First-principles data

With DFT (r2SCAN), we obtain for the (11-20) trigonal Zn2InSb2 surface [#164] (d_slab = 4.3 Å) an E_surf of 0.37 J/m^2. Calculations on the (11-20) rhombohedral AcCuF6 surface [#166] (d_slab = 7.1 Å) with SevenNet-0 (machine-learned potential) yield an E_surf of 0.24 J/m^2.